First-principles data

GeS2 with an amorphous structure, reaction S-S + CH3OH → S-OCH3 + H-S of one molecule with one S-S bond, one selected 2.06 Å bond with a low TS, the attacked S bonded to 1 S and 1 Ge, the leaving S bonded to 1 S and 1 Ge at 100° to the bond by r²SCAN on r²SCAN+rVV10 geometries (remark: barely checked against measurements; a learned potential made the glass; other bonds change too; probably about 0.2 eV too low, to judge by coupled cluster on molecules; the highest of 2 saddles; a higher saddle may lie on the way) => saddle-point energy (isolated molecule + pristine glass taken as zero) 2.62 eV, barrier height from the molecule's lowest-energy configuration adjacent to the bond 2.93 eV
amorphous HfAl2O5, reaction Hf-O + H2 → Hf-H + H-O of one molecule with one Hf-O bond, at one 2.07 Å bond picked for a low product, with the attacked Hf bonded to 7 O, and the leaving O to 2 Al and 1 Hf at angles of 103° and 104° to the bond by PBE0-D3(BJ) on r²SCAN+rVV10 geometries (remark: barely checked against measurements; a learned potential made the glass; probably about 0.2 eV too low, to judge by coupled cluster on molecules; the search is unsure in glasses with a metal; the attacked bond doesn't fully break; a higher saddle may lie on the way) => saddle-point energy (isolated molecule + pristine glass taken as zero) 1.44 eV, barrier height from the molecule's lowest-energy configuration adjacent to the bond 1.01 eV
Si4O5N2 with an amorphous structure, reaction Si-N + HBr → Si-Br + H-N of one molecule with one Si-N bond, lowest located in a site search for this bond type by r²SCAN+rVV10 (remark: barely checked against measurements; a learned potential made the glass; probably about 0.2 eV too low, to judge by coupled cluster on molecules; the attacked bond doesn't fully break) => saddle-point energy (isolated molecule + pristine glass taken as zero) -0.22 eV
α-cristobalite SiO2(101) with 4.9 F per nm², etch step (*O)2SiF2 + F(g) → (*O)SiF3 + *O• (F• breaking the Si-O back bond, from the Si side; once the site has reacted with 1 HF), 1.63 nm² cell by RPBE//r²SCAN+rVV10 (remark: r2SCAN+rVV10 missed its lab check on barriers; a barrierless path may exist; a structure isn't fully relaxed; semilocal DFT tends to lower or remove radicals' barriers) => transition-state energy relative to the separated reactants -0.21 eV
Ga2O3 with an amorphous structure, reaction Ga-O + H2 → Ga-H + H-O of one molecule with one Ga-O bond, one representative bond, d(Ga–O) = 1.87 Å, forming ∠Ga–O–Ga = 111° and 121°, attacked Ga bound to 4 O, leaving O to 3 Ga by rev-vdW-DF2 on r²SCAN+rVV10 geometries (remark: barely checked against measurements; a learned potential made the glass; other bonds change too; probably about 0.2 eV too low, to judge by coupled cluster on molecules; the search is unsure in glasses with a metal; reducing the cations instead may be far more favourable) => saddle-point energy (isolated molecule + pristine glass taken as zero) 2.20 eV, barrier height from the molecule's lowest-energy configuration adjacent to the bond 1.18 eV
GeSe2 with an amorphous structure, reaction Se-Se + H2S → Se-SH + H-Se of one molecule with one Se-Se bond, at one 2.36 Å bond picked as typical, with the attacked Se bonded to 1 Ge and 1 Se, and the leaving Se to 1 Se and 1 Ge at an angle of 101° to the bond by r²SCAN on r²SCAN+rVV10 geometries (remark: barely checked against measurements; a learned potential made the glass; other bonds change too; probably about 0.2 eV too low, to judge by coupled cluster on molecules; the highest of 2 saddles; a higher saddle may lie on the way) => saddle-point energy (isolated molecule + pristine glass taken as zero) 1.78 eV, barrier height from the molecule's lowest-energy configuration adjacent to the bond 1.79 eV
OH-functionalized amorphous InGaZnO4 (6.9 groups/nm²), reaction O-H* + SiHCl3 → O-SiHCl2* + HCl (first ligand exchange), in-plane supercell area of 1.16 nm² by rev-vdW-DF2//r²SCAN+rVV10 (remark: r2SCAN+rVV10 missed its lab check on barriers; a higher saddle may lie on the way; one patch of a glass that a learned potential made) => transition-state energy relative to the separated reactants -0.29 eV, reverse activation energy relative to the adsorbed products 0.77 eV
hydrogenated amorphous silicon carbonitride (SiCN:H) with 21% H (modelled as Si46N32C26H28), reaction Si-H + HBr → Si-Br + H2 of one molecule with one Si-H bond, at one 1.49 Å bond picked for a low transition state, with the attacked Si bonded to 1 H and 3 C, and the leaving H to 1 Si by r²SCAN+rVV10 (remark: barely checked against measurements; the glass is a bond-switching model; this glass's gap and easiest reactions may be those of defects; probably about 0.2 eV too low, to judge by coupled cluster on molecules) => saddle-point energy (isolated molecule + pristine glass taken as zero) 0.56 eV, barrier height from the molecule's lowest-energy configuration adjacent to the bond 0.73 eV
Al3O3N with an amorphous structure, reaction Al-N + H2 → Al-H + H-N of one molecule with one Al-N bond, scission of one typical 1.97 Å bond, first shell of attacked Al: 3 O + 2 N, of departing N: 4 Al, Al–N–Al angles involving this bond 88°, 98° and 124° by rev-vdW-DF2 on r²SCAN+rVV10 geometries (remark: barely checked against measurements; a learned potential made the glass; other bonds change too; probably about 0.2 eV too low, to judge by coupled cluster on molecules; the search is unsure in glasses with a metal) => saddle-point energy (isolated molecule + pristine glass taken as zero) 2.62 eV, barrier height from the molecule's lowest-energy configuration adjacent to the bond 1.68 eV
amorphous carbon-doped silicon oxide (SiCOH) with a methyl/Si molar ratio of one third (represented by Si30C10O55H30), reaction Si-CH3 + H2S → Si-SH + CH4 of one molecule with one Si-CH3 bond, scission of a representative 1.84 Å bond, with 3 O and 1 C around the attacked silicon and 3 H and 1 Si around the leaving carbon, whose other bonds lie 107°, 113° and 114° from it by PBE0-D3(BJ) on r²SCAN+rVV10 geometries (remark: barely checked against measurements; the glass is a bond-switching model; probably about 0.2 eV too low, to judge by coupled cluster on molecules) => saddle-point energy (isolated molecule + pristine glass taken as zero) 2.27 eV, barrier height from the molecule's lowest-energy configuration adjacent to the bond 2.72 eV
amorphous Y2Si2O7, reaction Y-O + NH3 → Y-NH2 + H-O of one molecule with one Y-O bond, mean over 3 typical bonds by PBE0-D3(BJ) on r²SCAN+rVV10 geometries (remark: barely checked against measurements; a learned potential made the glass; probably about 0.2 eV too low, to judge by coupled cluster on molecules; the search is unsure in glasses with a metal; at some sites the attacked bond doesn't fully break) => saddle-point energy (isolated molecule + pristine glass taken as zero) 2.34 eV
porous OSG (SiCOH) network of composition Si27C18O45H54 with three Si atoms for every two methyl groups, reaction Si-CH3 + HBr → Si-Br + CH4 of one molecule with one Si-CH3 bond, scissile bond of 1.84 Å chosen to give a low-energy product, attacked Si center bearing 3 O and 1 C, departing C bearing 3 H and 1 Si, angled 110°, 111° and 111° from that bond by rev-vdW-DF2 on r²SCAN+rVV10 geometries (remark: barely checked against measurements; the glass is a bond-switching model; probably about 0.2 eV too low, to judge by coupled cluster on molecules) => saddle-point energy (isolated molecule + pristine glass taken as zero) 1.48 eV, barrier height from the molecule's lowest-energy configuration adjacent to the bond 1.70 eV
Zn2SiO4 with an amorphous structure, reaction Si-O + H2 → Si-H + H-O of one molecule with one Si-O bond, one typical scissile bond of 1.68 Å, first coordination shell of the attacked Si: 4 O, of the leaving O: 1 Si, 3 Zn at 87°, 108° and 108° from the bond by r²SCAN+rVV10 (remark: barely checked against measurements; a learned potential made the glass; other bonds change too; probably about 0.2 eV too low, to judge by coupled cluster on molecules; the search is unsure in glasses with a metal; reducing the cations instead may be far more favourable; the highest of 2 saddles) => saddle-point energy (isolated molecule + pristine glass taken as zero) 2.37 eV, barrier height from the molecule's lowest-energy configuration adjacent to the bond 2.34 eV
fluorinated silicate glass (SiOF) containing 7 at.% F (Si36F8O68 cell), reaction Si-O + HBr → Si-Br + H-O of one molecule with one Si-O bond, avg. over 3 typical bond sites by rev-vdW-DF2 on r²SCAN+rVV10 geometries (remark: barely checked against measurements; the glass is a bond-switching model; probably about 0.2 eV too low, to judge by coupled cluster on molecules; at some sites the attacked bond doesn't fully break) => saddle-point energy (isolated molecule + pristine glass taken as zero) 1.62 eV, barrier height from the molecule's lowest-energy configuration adjacent to the bond 1.84 eV
hydroxylated anatase TiO2(001) with 4.7 terminal OH/nm², reaction O-H* + TiBr4 → O-TiBr3* + HBr (first ligand exchange), A = 1.28 nm² per surface cell by rev-vdW-DF2//r²SCAN+rVV10 (remark: r2SCAN+rVV10 missed its lab check on barriers; a lower path may exist) => transition-state energy relative to the separated reactants 0.16 eV, reverse reaction barrier measured from an intermediate 0.19 eV
Hf2Si2O5N2 with an amorphous structure, reaction Si-N + H2 → Si-H + H-N of one molecule with one Si-N bond, one site chosen for a low-lying product: 1.78 Å bond, attacked Si with 3 O and 1 N neighbors, leaving N with 3 Si neighbors, angles to the bond 116° and 120° by PBE0-D3(BJ) on r²SCAN+rVV10 geometries (remark: barely checked against measurements; a learned potential made the glass; probably about 0.2 eV too low, to judge by coupled cluster on molecules; the search is unsure in glasses with a metal) => saddle-point energy (isolated molecule + pristine glass taken as zero) 1.51 eV, barrier height from the molecule's lowest-energy configuration adjacent to the bond 1.24 eV
amorphous ZnSnO3, reaction Zn-O + NH3 → Zn-NH2 + H-O of one molecule with one Zn-O bond, mean over 3 typical bonds by r²SCAN+rVV10 (remark: barely checked against measurements; a learned potential made the glass; probably about 0.2 eV too low, to judge by coupled cluster on molecules; the search is unsure in glasses with a metal; at some sites it includes a lasting rearrangement of the glass; at some sites the energy may include a settling of the glass) => saddle-point energy (isolated molecule + pristine glass taken as zero) 1.68 eV
MgSiO3 with an amorphous structure, reaction Mg-O + NH3 → Mg-NH2 + H-O of one molecule with one Mg-O bond, avg. over 3 typical bond sites by rev-vdW-DF2 on r²SCAN+rVV10 geometries (remark: barely checked against measurements; a learned potential made the glass; probably about 0.2 eV too low, to judge by coupled cluster on molecules; the search is unsure in glasses with a metal; at some sites the attacked bond doesn't fully break; at some sites a higher saddle may lie on the way) => saddle-point energy (isolated molecule + pristine glass taken as zero) 2.25 eV
bare W(110), reaction Pt(MeCp)Me3 → Pt(MeCp)Me2* + Me* (dissociative adsorption), 1.13 nm² cell by RPBE//r²SCAN+rVV10 (remark: r2SCAN+rVV10 missed its lab check on barriers; a barrierless path may exist; a higher saddle may lie on the way; crowded by its periodic images) => transition-state energy relative to the separated reactants -0.87 eV, E_a,rev 1.55 eV
TiSi2O6 with an amorphous structure, reaction Ti-O + NH3 → Ti-NH2 + H-O of one molecule with one Ti-O bond, attack at Ti 6-fold coordinated by O, leaving O 3-fold coordinated by Ti at 92° and 98° to the reacting bond, one 2.18 Å bond chosen for low product energy by r²SCAN on r²SCAN+rVV10 geometries (remark: barely checked against measurements; a learned potential made the glass; other bonds change too; probably about 0.2 eV too low, to judge by coupled cluster on molecules; the search is unsure in glasses with a metal) => saddle-point energy (isolated molecule + pristine glass taken as zero) 0.40 eV
La2Si2O7 with an amorphous structure, reaction La-O + H2 → La-H + H-O of one molecule with one La-O bond, at a representative 2.64 Å La–O bond, with the attacked La coordinated by 8 O, and the leaving O by 1 Si and 3 La at 94°, 98° and 113° to that bond by PBE0-D3(BJ) on r²SCAN+rVV10 geometries (remark: barely checked against measurements; a learned potential made the glass; other bonds change too; probably about 0.2 eV too low, to judge by coupled cluster on molecules; the search is unsure in glasses with a metal; the attacked bond doesn't fully break) => saddle-point energy (isolated molecule + pristine glass taken as zero) 1.91 eV, barrier height from the molecule's lowest-energy configuration adjacent to the bond 1.91 eV
bare wz-ZnO(10-10), ligand transfer O* + BF3 → O-BF2* + F*, which hands F to a top Zn atom (originally bonded to 3 O), surface area of 1.34 nm² per cell by rev-vdW-DF2//r²SCAN+rVV10 (remark: not checked against measurements; a higher saddle may lie on the way; the saddle covers only a later part of the step) => transition-state energy relative to the separated reactants -1.11 eV